* Ge₃₃Se₆Te₆₁ glass: r2SCAN with HSE06's shift (remark: a learned potential made the glass) RI at 1550 nm 4.332
* Ge₂₇Sb₃₉Se₃₄ glass: r2SCAN with HSE06's shift (remark: a learned potential made the glass) RI at 1550 nm 4.487
* Ge₁₅Se₅₀Te₃₅ glass: r2SCAN with HSE06's shift (remark: a learned potential made the glass) RI at 1550 nm 3.211
* Ge₂₉Sb₃₇Se₇Te₂₇ glass: r2SCAN with HSE06's shift (remark: a learned potential made the glass) RI at 1550 nm 5.322
* amorphous Sb31As13Se56: r2SCAN with HSE06's shift (remark: a learned potential made the glass) RI at 1550 nm 3.323
* amorphous Sb22As19Ge16Te43: r2SCAN with HSE06's shift (remark: a learned potential made the glass) RI at 1550 nm 4.906
* As₂₅Ge₂₈Se₄₇ glass: r2SCAN with HSE06's shift (remark: a learned potential made the glass) RI at 1550 nm 2.976
* As₂₁Se₇₉ glass: r2SCAN with HSE06's shift (remark: a learned potential made the glass) RI at 1550 nm 2.750
* amorphous Sb49In19Te32: r2SCAN with HSE06's shift (remark: a learned potential made the glass) RI at 1550 nm 5.735
* amorphous Ge46Ga15Te39: r2SCAN with HSE06's shift (remark: a learned potential made the glass) RI at 1550 nm 4.237
* Ga₂₄Sb₁₈Se₃₃Te₂₅ glass: r2SCAN with HSE06's shift (remark: a learned potential made the glass) RI at 1550 nm 3.224
* Ge₂₅Sb₃₈Se₃₇ glass: r2SCAN with HSE06's shift (remark: a learned potential made the glass) RI at 1550 nm 4.487
* Ge₁₆S₂₃Sb₂₁Se₄₀ glass: r2SCAN with HSE06's shift (remark: a learned potential made the glass) RI at 1550 nm 2.658
* Ge₃₃Te₆₇ glass: r2SCAN with HSE06's shift (remark: a learned potential made the glass) RI at 1550 nm 4.519
* S₃₀Sb₁₅Te₅₅ glass: r2SCAN with HSE06's shift (remark: a learned potential made the glass) RI at 1550 nm 4.103
* amorphous Ge23Te48Se29: r2SCAN with HSE06's shift (remark: a learned potential made the glass) RI at 1550 nm 3.473
* Ag₂₀Ge₂₁Sb₂₉Te₃₀ glass: r2SCAN with HSE06's shift (remark: a learned potential made the glass) RI at 1550 nm 5.500
* amorphous As44Ge20Se36: r2SCAN with HSE06's shift (remark: a learned potential made the glass) RI at 1550 nm 3.236
* Ge₁₄Sb₂₃Se₇Te₅₆ glass: r2SCAN with HSE06's shift (remark: a learned potential made the glass) RI at 1550 nm 4.633
* Ge₂₄Se₅₄Te₂₂ glass: r2SCAN with HSE06's shift (remark: a learned potential made the glass) RI at 1550 nm 2.842
* S₄₂Se₄₆Si₁₂ glass: r2SCAN with HSE06's shift (remark: a learned potential made the glass) RI at 1550 nm 2.192
* Ge₁₈Sb₆Se₇₆ glass: r2SCAN with HSE06's shift (remark: a learned potential made the glass) RI at 1550 nm 2.624
* Ge₂₆Se₄₀Si₃₄ glass: r2SCAN with HSE06's shift (remark: a learned potential made the glass) RI at 1550 nm 3.213
* amorphous Ge31Ga28Te41: r2SCAN with HSE06's shift (remark: a learned potential made the glass) RI at 1550 nm 4.155